[hybrid DFT (HSE06)] BaSn2O5 (Pbam): HSE06 lattice thermal conductivity in the a direction at 300 K from the phonon BTE = 6.18 W/m-K, phononic thermal conductivity κ_ph parallel to the crystallographic b axis at 300 K from the BTE at the HSE06 level = 9.42 W/m-K, lattice thermal cond. κ_latt ∥ c (T = 300 K, HSE06, Boltzmann eq.) = 9.05 W/m-K, Λ at κ_cum/κ_L = 0.5 (HSE06 phonon BTE, 300 K) = 101.7 nm, isotropic average of κ_l at 300 K in the absence of isotopic disorder (HSE06 Boltzmann transport calculation) = 8.33 W/m-K, 4-phonon scattering normalised by total scattering for heat-transporting modes at 300 K (phonon Boltzmann equation, HSE06 hybrid DFT) = 3.7 %